Calculated properties

Formula & Space group & System & Method & Remark & Principal component of A(⁶⁷Zn) with the smallest absolute value [MHz] & Intermediate-magnitude principal value of the ⁶⁷Zn hyperfine tensor [MHz] & ⁶⁷Zn HFC tensor eigenvalue of greatest magnitude [MHz] \\
\hline
IGZO (InGaZnO$_4$) & P2/m, monoclinic & (V$_{\mathrm{In}}$–W$_{\mathrm{In}}$) defect complex, Ga and Zn ordered in rows, charge -1, spin 1/2, on the In site with 6 O at a mean 2.19 Å and the In site with 6 O at a mean 2.19 Å, about C1 symmetry, nucleus: Zn with 4 O at 1.96 to 2.03 Å, 3.58 Å from the atom with the most spin & HSE06 hybrid DFT & sensitive to the k-mesh; the isotropic part lacks core polarization & 4.73 & 4.75 & 5.65 \\